Computed values

HSE06 run on ordered ZnSe0.125Te0.875 in Pmm2, no. 25 finished: calculated band gap Eg = 2.00 eV
r2SCAN+SOC run on PdZrGe in Cmc21, no. 36 finished: calculated band gap Eg = 0.00 eV
GAM run on Zr4CN3 in P-1, no. 2 finished: DOS near EF (about ±0.4 eV) = 0.301 states/eV per atom
MACE-MPA-0 (machine-learned potential) run on Sc6HfZrO2 in Cm finished: bulk modulus = 92 GPa
PBEsol run on GaAl3N3Sb in P3m1, sheet, 2 layers finished: calculated band gap Eg = 0.00 eV
PBEsol run on AgLa2P2O in C2/m, no. 12, (110) slab, 12.1 Å thick film finished: valence band maximum below the vacuum level = 3.09 eV
optPBE-vdW run on Fe2P2O7 in C2/m, (010) surface, 8.0 Å film finished: largest local spin magnetic moment μ_spin = 3.561 μ_B
SCAN run on actinium oxychloride in P4/nmm, no. 129 finished: calculated band gap Eg = 4.90 eV
HISS run on GaAuZr in P-6m2, no. 187 finished: DOS near EF (about ±0.2 eV) = 0.225 states/eV per atom
LDA run on magnesium dioxide in Pa-3, no. 205, Sb(Mg), substituted fraction x = 1/16 (remark: doubtful: it includes the strain energy of another functional's geometry) finished: substitution energy = 6.65 eV
HSE06 run on Al3P2Sb in Imm2, no. 44 finished: calculated widest band gap in the vicinity of the Fermi level = 1.381 eV, calculated gap between the highest occupied and lowest unoccupied levels = 1.381 eV
LDA run on AuSrSi in P-6m2, no. 187, Cd(Au), substituted fraction x = 1/8 (remark: doubtful: it includes the strain energy of another functional's geometry) finished: substitution energy = 0.95 eV
PBEsol run on ZnPt4Ca2Si3 in P-4m2, no. 115, Ca(Zn)^0, vs. pure elements, 40 atoms/cell finished: formation enthalpy = 0.58 eV
HSE06 run on AgYS2, thin film exposing the (001) face, thickness t ≈ 12 Å (ordered-cell indices), Se substitution at the outermost S sites finished: valence band maximum below the vacuum level = 6.19 eV
rVV10 run on YHSe2 in P21/m, no. 11, 2D sheet, 1 monolayer finished: formation energy per atom = -1.09 eV/atom
PET-OMat-S (machine-learned potential) run on AlAgCoTi in P4mm, no. 99 finished: formation energy per atom = -0.30 eV/atom
r2SCAN+D3(BJ)-ATM run on Zr3MgC2 in P63/mmc, no. 194, C(i)^0, calculated in a cell of 36 atoms finished: DOS near EF (about ±0.4 eV) = 0.474 states/eV per atom
HSE06 run on L12 Cu3Pd, Li(Cu), 4.17% Li doping finished: DOS near EF (about ±0.4 eV) = 0.232 states/eV per atom
rVV10 run on Sn2HfS6 in P-31m, no. 162, 2D sheet, 1 monolayer finished: cleaving energy = 0.33 J m⁻²
r2SCAN run on TiSn3S6Se2 in C2, neutral S-on-Sn antisite (next to 4 S and 2 Se), 24-atom cell finished: calculated widest band gap in the vicinity of the Fermi level = 0.610 eV, calculated gap between the highest occupied and lowest unoccupied levels = 0.610 eV
r2SCAN run on TaNbMoP3 in Cm, (010) surface, 8.2 Å film finished: DOS near EF (about ±0.2 eV) = 0.691 states/eV per atom
DD-r2SCANH run on KF in Pm-3m, Cl substituting for F, 1 in 16 finished: calculated widest band gap in the vicinity of the Fermi level = 10.88 eV, calculated gap between the highest occupied and lowest unoccupied levels = 10.88 eV [measured: undoped KF (Fm-3m): band gap 10.9 eV]
HSE06 run on BaCuPS4 in I-4, (100) surface, 13.5 Å film finished: surface energy = 0.08 J m⁻²
optPBE-vdW run on Au6Pd3Mn2 in C2/m, no. 12, (001) slab, 9.8 Å thick film (remark: doubtful: it includes the strain energy of another functional's geometry) finished: surface energy = 1.37 J m⁻²